1. trisilylamine adsorbed on bare Rh(111), coverage 1.01 per nm², reacted: split into Si3NH3 (on Rh) and 6 × H (on Rh), 6 Si-H bonds opened: r2SCAN+rVV10 (remark: this method missed its lab check) adsorption energy with surface reaction, referenced to the gas-phase molecule (exothermic negative) -8.31 eV
2. MoF6(ads) on bare monoclinic-phase HfO2(-111), coverage 0.76 per nm², reacted: split into MoF5 (on Hf and O) and F (on Hf), 1 Mo-F bond opened: RPBE-D3//r2SCAN+rVV10 (remark: not checked against measurements; other products may be lower) adsorption energy with surface reaction, referenced to the gas-phase molecule (exothermic negative) -2.22 eV
3. HF adsorbate on the clean (110) face of rutile-structured TiO2, coverage 0.87 per nm², reacted: split into F (on Ti) and H (on O), 1 F-H bond opened: HSE06-D3//r2SCAN+rVV10 (remark: not checked against measurements; depends on the slab's thickness) adsorption energy with surface reaction, referenced to the gas-phase molecule (exothermic negative) -1.63 eV
4. Me2S2 adsorbed on bare Cu(111), coverage 1.14 per nm², reacted: split into 2 × CH3S (on Cu), 1 S-S bond opened: vdW-DF2 (remark: the same calculation in r2SCAN+rVV10 missed its lab check; other products may be lower) adsorption energy with surface reaction, referenced to the gas-phase molecule (exothermic negative) -1.59 eV
5. C2H2 adsorbate on non-crystalline Al2O3 with an areal density of 7.2 OH groups per nm², coverage 0.90 per nm², reacted: C2H3O (with OH from the surface, on Al): rev-vdW-DF2//r2SCAN+rVV10 (remark: not checked against measurements; one small patch, and a learned potential made the glass; the surface is metastable, as it has a lower form; other products may be lower) adsorption energy with surface reaction, referenced to the gas-phase molecule (exothermic negative) -0.72 eV
6. GaMe3 adsorbed on bare β-Ga2O3(010), coverage 0.73 per nm², reacted: split into GaC2H6 (on O) and CH3 (on Ga), 1 Ga-C bond opened: HSE06-D3//r2SCAN+rVV10 (remark: not checked against measurements; the surface is metastable, as it has a lower form; other products may be lower) adsorption energy with surface reaction, referenced to the gas-phase molecule (exothermic negative) -3.55 eV
7. NF3 on OH-terminated hexagonal La2O3(0001) with 10.0 OH per square nanometre, coverage 0.83 per nm², reacted: split into NF2 (unbound) and F (on La), 1 F-N bond opened: rev-vdW-DF2//r2SCAN+rVV10 (remark: not checked against measurements; one of several forms of this termination; the surface is metastable, as it has a lower form; other products may be lower) adsorption energy with surface reaction, referenced to the gas-phase molecule (exothermic negative) -0.46 eV
8. ZnMe2 adsorbed on bare NiSi(010), in the setting Pnma, whose b is the shortest axis, coverage 0.89 per nm², reacted: split into ZnCH3 (on Ni and Si) and CH3 (on Si), 1 Zn-C bond opened: rev-vdW-DF2 (remark: not checked against measurements; the thin slab distorts; the surface is metastable, as it has a lower form; other products may be lower) adsorption energy with surface reaction, referenced to the gas-phase molecule (exothermic negative) -2.15 eV
9. Al(NMe2)3 adsorbed on Si(100)-(2×1), with one H on each dimer atom, coverage 0.85 per nm², reacted: AlC6H19N3 (with H from the surface, on Si): ωB97M-V//r2SCAN+rVV10 (remark: not checked against measurements; counts from the monomer, though the vapour can be largely dimers; other products may be lower) adsorption energy with surface reaction, referenced to the gas-phase molecule (exothermic negative) -1.50 eV
10. SiCl4 on the bare molybdenum (110) surface, coverage 0.89 per nm², reacted: split into SiCl (on Mo) and 3 × Cl (on Mo), 3 Si-Cl bonds opened: r2SCAN+rVV10 (remark: this method missed its lab check; other products may be lower) adsorption energy with surface reaction, referenced to the gas-phase molecule (exothermic negative) -6.09 eV
11. GaMe3 adsorbed on Ru(0001), with a quarter layer of O in hcp hollows (2×2), coverage 0.99 per nm², reacted: split into GaCH3 (on Ru) and 2 × CH3 (on Ru), 2 Ga-C bonds opened: r2SCAN+rVV10 (remark: not checked against measurements; other products may be lower) adsorption energy with surface reaction, referenced to the gas-phase molecule (exothermic negative) -2.36 eV
12. Cl2 adsorbed on the clean C54 TiSi2(001) surface, coverage 0.64 per nm², reacted: split into 2 × Cl (on Ti), 1 Cl-Cl bond opened: RPBE (remark: not checked against measurements; the thin slab distorts; the surface is metastable, as it has a lower form) adsorption energy with surface reaction, referenced to the gas-phase molecule (exothermic negative) -5.09 eV